Computed values

SrMn4O8 (C2/m) by r2SCAN+U -> density 3.99 g/cm³, energy above competing phases 28 meV/atom